Simulation summary

1. near-interface Ge dangling bond backed by three Ge, SiO2 on Ge(001), 1.1 Å into the Ge from interface 2, total charge 0, reaction: Ge• + HF → Ge-F + H: HISS (remark: one path at one site in one model; a route with other bond changes is lower; not checked against measurements) relative energy of the transition state (zero: separated neutral dangling bond and HF gas molecule) 2.12 eV
2. three-coordinated Si dangling-bond site (all three neighbours O) near the interface of SiO2 on a Si(001) substrate, interface model 4, 3.3 Å into the amorphous SiO2 from interface 1, total charge 0, reaction: Si• + HF → Si-F + H: r2SCAN+rVV10 (remark: one path at one site in one model; the released atom ends up bonded, not free; not checked against measurements) relative energy of the transition state (zero: separated neutral dangling bond and HF gas molecule) 0.33 eV